Within DFT (r2SCAN), an O atom (bonded to 2 In and 1 Ga; 2.86 Å from the defect) at an O vacancy (charge +2; the missing O was bonded to 3 In; nearest metals In at 2.1 Å, In at 2.2 Å, In at 2.2 Å, Zn at 3.0 Å and In at 3.2 Å) in amorphous form of InGaZnO4 (remark: such values missed their lab check; a learned potential made the glass) is found to have a C_Q(¹⁷O) of 5.15 MHz and an EFG asymmetry parameter η of 0.05.